DFT results

r2SCAN, of the electrons alone, at long wavelengths run on PbV2O6 (space group C2/m) finished: real part of the refractive index = 2.207, Δn = 0.213
DFT (r2SCAN) run on YbRu2Si2 (space group I4/mmm) finished: formation energy = -0.86 eV/atom